formula & symmetry & functional & lowest zone-center optical phonon frequency (negative if imaginary) [cm-1] \\
\hline
SrCaGa & P4/nmm & GGA-PBEsol & 66.05 \\